Computed values

With r²SCAN, we obtain for the (112̄0) AlBaSi surface in P6̄m2, hexagonal (4.3 Å slab) an average nearest-neighbor distance ⟨dNN⟩ of 2.739 angstrom, a geometric slab thickness excluding atomic radii of 2.515 angstrom and a minimum interatomic distance of 2.367 angstrom.

With r²SCAN, we obtain for the (100) surface of GaAl4Sb5 in Imm2 (4.3 Å film) an average nearest-neighbor distance ⟨dNN⟩ of 2.607 angstrom, a geometric slab thickness excluding atomic radii of 2.724 angstrom and a minimum interatomic distance of 2.596 angstrom.

Calculations on the (11-20) surface of Mg2CdZnO4 in R3m (7.8 Å film) with PBE yield an average nearest-neighbor distance ⟨dNN⟩ of 1.983 angstrom, a geometric slab thickness excluding atomic radii of 8.374 angstrom and a minimum interatomic distance of 1.791 angstrom.

Calculations on the (112̄0) GaAlO₃ surface in R3c, rhombohedral (4.9 Å slab) with LDA yield an average nearest-neighbor distance ⟨dNN⟩ of 1.821 angstrom, a geometric slab thickness excluding atomic radii of 4.201 angstrom and a minimum interatomic distance of 1.743 angstrom.